When Gd/Nb co-doped tetragonal ZrO2 (P42/nmc) with 12.5% Gd and 12.5% Nb on the cation sites (zero pressure, one Zr24Gd4Nb4O64 SQS) is calculated with r2SCAN+rVV10 (remark: not checked against measurements), the shortest edge length of the pseudo-cubic unit cell is 5.122 Å, the middle pseudocubic lattice parameter is 5.137 Å and the long-axis lattice parameter of the pseudocubic cell is 5.210 Å.